First-principles data

Q: What does DFT-r2SCAN give for Au4 Cu2 O3 in P-4m2?
A: The E_f is -0.27 eV per atom.

Task: estimate the optB86b-vdW result for Ba3 Pb2 Sr2 Te4 in R-3m.
Answer: E_f -1.44 eV per atom

Q: What does DFT-r2SCAN give for ordered Ge0.25Si0.75 in P-6m2?
A: The E_f is 0.02 eV per atom.

Q: What does DFT-r2SCAN give for Au5Ge3F in P21/m?
A: The E_f is -0.30 eV per atom.

Q: What does DFT-r2SCAN give for Ir5 Ni1 in Pmmn?
A: The E_f is 0.03 eV per atom.

Task: estimate the DFT-r2SCAN result for Au2 Hf1 Pt1 Sr1 in Pnma.
Answer: E_f -0.77 eV per atom

Q: What does DFT-r2SCAN give for La1 Ni5 O20 Sr9 in Imm2?
A: The E_f is -2.30 eV per atom.

Q: What does DFT-r2SCAN give for YSiO2N in Pnma?
A: The E_f is -2.56 eV per atom.